{"formula": "Sr3Sc2Si3O12", "sg": "Ia-3d, #230", "xc": "r²SCAN0", "calculated least direct gap [eV]": 6.62, "calculated band gap with spin-orbit coupling [eV]": 6.62, "density [g/cm³]": 4.29, "energy above competing phases [meV/atom]": 3}